## α-cristobalite SiO₂(101) slab bearing 4.9 single silanols (≡Si-OH) per square nanometer of surface, loss peak (mostly the C-H stretch of CH bonded to two C and Ru) in the infrared difference spectrum (after less before, reacting groups only, field normal to the surface, 20 cm-1 line width) of the step O-Ru(C5H5)* + H2O → O-Ru(OH)* + CpH (earlier: RuCp2 binds at O-H and loses Cp as CpH), A_cell = 1.6 nm²
r2SCAN+rVV10 results
remark: not checked against measurements; the product may have lower forms
IR intensity loss per cell (equivalent single line of the same peak height): 1.9 km/mol

## Ru(0001) (clean), loss peak (mostly the wag of CH2 bonded to C and three Ru) in the infrared difference spectrum (after less before, reacting groups only, field normal to the surface, 20 cm-1 line width) of the step Et* + H* → C2H6 (earlier: C2H6 dissociates at a bond to H), A_cell = 1.0 nm²
r2SCAN+rVV10 results
remark: not checked against measurements; the product may have lower forms
IR intensity loss per cell (equivalent single line of the same peak height): 1.9 km/mol

## β-Si₃N₄(0001) with surface densities of 6.0 nm⁻² for NH₂ and 6.0 nm⁻² for NH, loss peak (mostly the antisymmetric N-H stretch of weakly hydrogen-bonded NH2 bonded to Si) in the infrared difference spectrum (after less before, reacting groups only, field normal to the surface, 20 cm-1 line width) of the step N-H* + SiCl4 → N-SiCl3* + HCl, A_cell = 1.5 nm²
r2SCAN+rVV10 results
remark: not checked against measurements; the product may have lower forms
IR intensity loss per cell (equivalent single line of the same peak height): 3.7 km/mol

## Si₀.₅Ge₀.₅(100) with OH at each dimer's Si site and H at its Ge site, arranged on alternate sides of the dimer row, loss peak (mostly the O-H stretch of OH bonded to Si) in the infrared difference spectrum (after less before, reacting groups only, field normal to the surface, 20 cm-1 line width) of the step O-H* + Hf(NMe2)4 → O-Hf(NMe2)3* + HNMe2, A_cell = 1.2 nm²
r2SCAN+rVV10 results
remark: not checked against measurements; one random arrangement of the alloy; the product may have lower forms
IR intensity loss per cell (equivalent single line of the same peak height): 33 km/mol

## H-terminated Si(001)-(2×1), loss peak (mostly the Si-H stretch of SiH2 bonded to two Si) in the infrared difference spectrum (after less before, reacting groups only, field normal to the surface, 20 cm-1 line width) of the step H* + H* → H2(g) (with one atom from each of two neighbouring top atoms that aren't dimerised (SiH-H and SiH-H); each site atom also has an outer H), A_cell = 2.4 nm²
r2SCAN+rVV10 results
remark: not checked against measurements; the product may have lower forms
IR intensity loss per cell (equivalent single line of the same peak height): 16 km/mol